Simulation summary

crystal  system  functional  indium–fluorine distance for the bond that the reaction cleaves [Å]  In–F Mayer BO (bond cleaved in the reaction)  length of the H-H bond cleaved in the reaction [Å]  MBO(H–H), bond broken by the reaction  distance between the In and H atoms that become bonded in the reaction [Å]  In-H Mayer bond order (bond formed by the reaction)
product-complex minimum on the gas-phase potential energy surface for the protolysis InHF2 + H2 → InH2F + HF  spin singlet  ωB97X-D3(BJ)  2.33  0.28  3.20  0.00  1.69  0.95